DFT results

| Crystal | Symmetry | Functional | Formation energy [eV/atom] | observed |
|---|---|---|---|---|
| monoclinic CaIrSiO5 | C2/c | r²SCAN | -2.34 | - |
| monoclinic AgHgSbTe3 | Cc | r2SCAN+rVV10 | -0.04 | - |
| rhombohedral LiAuCl2 | R-3m | r2SCANh | -1.20 | - |
| hexagonal Ba2AuN | P6_3/mmc | r2SCAN+rVV10 | -0.69 | - |
| Pr2MgReO6 | P21/c | r²SCAN | -2.92 | - |
| orthorhombic Sc2AlGe2 | Immm | r²SCAN | -0.72 | - |
| CoC4N3 | R-3c | r2SCAN+rVV10 | 0.56 | - |
| Na5AgBi2 | Pmmn | r2SCAN+rVV10 | -0.38 | - |
| cubic Cs2CaSnBr6 | Fm-3m | r2SCAN+rVV10 | -1.78 | - |
| rhombohedral Bi2Ge2SbTe5 | R-3m | r2SCAN+D4 | -0.13 | - |
| FeOCl-type TiOCl | - | HSE06 | -2.62 | formation enthalpy = -180 kcal/mol (298 K) |
| orthorhombic Ta2VSiC | Cmcm | GGA-PBE | -0.60 | - |
| tetragonal CsLiMoP2 | I-4m2 | HSE06 | -0.41 | - |
| HfWO5 | C2/c | HSE06 | -2.68 | - |
| orthorhombic BaAgO2(NO3) | C222_1 | r2SCAN+rVV10 | -1.13 | - |
| orthorhombic NaLi2B2O4F | Amm2 | r²SCAN | -2.58 | - |
| tetragonal Sr2MnO3Cl | P4/nmm | r2SCAN+U | -2.74 | - |
| trigonal BF3 | P3_121 | optB86b-vdW | -2.87 | - |
| triclinic Hg2FeWO6 | P-1 | r2SCAN+U | -1.40 | - |
| trigonal Cs2LiLuF6 | P-3m1 | HSE06 | -3.40 | - |
| RbSc(SO4)2 | P-3 | r²SCAN | -2.22 | - |
| trigonal Y6NiC3 | P-3m1 | r²SCAN | -0.34 | - |
| tetragonal ZrMnSiH | P4/nmm | GGA-PBE | -0.60 | - |
| orthorhombic La3BiS6 | Pmn2_1 | r2SCAN+rVV10 | -2.01 | - |